Within r2SCAN+rVV10, the reaction O-H* + Hf(NMe2)4 → O-Hf(NMe2)3* + HNMe2 (first ligand exchange) on amorphous InGaZnO4 with an areal OH density of 6.9 groups/nm² (1.16 nm² cell) (remark: one patch of a glass that a learned potential made) is found to have a d_Hf-O (new bond, final state) of 1.91 Å.
interstitial N in a stack of orthorhombic Hf0.5Zr0.5O2 between TiN(111) electrodes with 5.6 more O per nm² (1.4 Å from the electrode's outer plane at interface 2, 6.3×10¹³ per cm²) was studied in DFT-HSE06 (remark: one site in one model; the defect moves or rebonds away from this site; run without spin; only its sign was checked against measurements), where its shift in electron barrier height (positive if the EWF increases) equals 0.37 eV.